Calculated properties

Calculations on trigonal RbK2AgCr2O8 (P-3m1, #164) with vdW-DF-cx yield a ΔH_mix relative to K3AgCr2O8 (P-3m1) and Rb3AgCr2O8 (P-3m1) of -3.980 meV/atom.
With MACE-MPA-0 (machine-learned potential), we obtain for KRb2AgCr2O8 (P-3m1) a ΔH_mix relative to K3AgCr2O8 (P-3m1) and Rb3AgCr2O8 (P-3m1) of 6.599 meV/atom.